Calculated properties

α-cristobalite SiO2(101) with 4.9 single silanols per nm², reaction O-Zr(NMe2)3* + NH2 → O-Zr(NMe2)2(NMeCH2)* + NH3 (hydrogen abstraction by a radical; following O-H* + Zr(NMe2)4 → O-Zr(NMe2)3* + HNMe2; the grafted Zr is bonded to one O and one OH of the surface), 1.63 nm² cell / rev-vdW-DF2//r2SCAN+rVV10 (remark: not checked against measurements; the starting surface has a lower form) / E_ads of the unreacted molecule (negative = bound) -0.22 eV / E_rxn (separated products vs. separated reactants) -1.14 eV / reaction energy ΔE, separated reactants → adsorbed products (before desorption) -1.26 eV / desorption energy E_des (gaseous product) 0.13 eV
GaN(0001), with OH on three in four of the top Ga atoms and H2O on the rest, reaction O-H* + TiCl4 → O-TiCl3* + HCl (first ligand exchange), 1.05 nm² cell / r2SCAN+rVV10 (remark: not checked against measurements; other bonds change too; the polar slab has an unscreened field) / E_ads of the unreacted molecule (negative = bound) -1.51 eV / E_rxn (separated products vs. separated reactants) -1.03 eV / reaction energy ΔE, separated reactants → adsorbed products (before desorption) -1.62 eV / desorption energy E_des (gaseous product) 0.59 eV
β-Si₃N₄ (0001) surface with NH₂ and NH densities of 6.0 and 6.0 nm⁻², respectively, reaction Fe(CO)5 → Fe(CO)4* + CO (neutral ligand's displacement), 1.50 nm² surface cell / HSE06-D3(BJ)//r2SCAN+rVV10 (remark: not checked against measurements) / E_ads of the unreacted molecule (negative = bound) -0.49 eV / E_rxn (separated products vs. separated reactants) 0.42 eV / reaction energy at the most stable site found, from separated reactants to separated products 0.26 eV / reaction energy ΔE, separated reactants → adsorbed products (before desorption) 0.39 eV / desorption energy E_des (gaseous product) 0.03 eV
Ge(111) with one H bonded to every outermost Ge atom, etch step (*Ge)3Ge(NH2) + HCl(g) → (*Ge)2GeCl(NH2) + *GeH (HCl breaking the Ge-Ge back bond), 1.25 nm² surface cell / rev-vdW-DF2//r2SCAN+rVV10 (remark: not checked against measurements; a proton is already shared or passed in the adsorbed state) / adsorption energy E_ads prior to reaction, with negative values for exothermic adsorption -0.67 eV
fluorinated monoclinic ZrO2(-111), with 18.0 F per nm², ligand transfer F* + AlCl(CH3)2 → CH3* + AlFCl(CH3), which hands CH3 to a top Zr atom (originally bonded to 5 F and 3 O; already with 2 CH3 in place of as many F), 1.33 nm² cell / HSE06-D3(BJ)//r2SCAN+rVV10 (remark: not checked against measurements; the starting surface has a lower form; the surface is metastable, as it has a lower form) / adsorption energy E_ads prior to reaction, with negative values for exothermic adsorption -1.49 eV
adsorbate-free hexagonal La₂O₃(0001), etch step COF2(g) → COF (on 1 La and 1 O) + F (on 3 La), with the surface's La-O formed (COF2 breaking its C-F bond), 1.20 nm² surface cell / HSE06-D3(BJ)//r2SCAN+rVV10 (remark: not checked against measurements; the adsorbed state is a chemically bound adduct; the path starts from an adduct) / adsorption energy ΔE_ads of the unreacted species (more negative = more strongly bound) -2.04 eV
fluorinated bixbyite Y2O3(111), with 3.1 F per nm², ligand transfer F* + AlCl(CH3)2 → CH3* + AlFCl(CH3), which hands CH3 to a top Y atom (originally bonded to 3 O and 3 F), 1.94 nm² cell / RPBE//r2SCAN+rVV10 (remark: not checked against measurements; the reagent may bind far more strongly at the surface's O) / adsorption energy E_ads prior to reaction, with negative values for exothermic adsorption -1.22 eV
(2×1) Si(100) with Cl on every dimer atom, one each, etch step (*Ge)(*Si)(*SiCl)SiCl + Cl(g) → (*Ge)(*SiCl)SiCl2 + *Si• (Cl• breaking the Si-Si back bond; Ge in place of one of the site's Si neighbours), 1.18 nm² surface cell / HSE06-D3(BJ)//r2SCAN+rVV10 with a CCSD(T) cluster correction (remark: not checked against measurements; without the halogen atom's spin-orbit coupling) / adsorption energy E_ads prior to reaction, with negative values for exothermic adsorption -0.07 eV / energy change from the separated reactants to the product -1.18 eV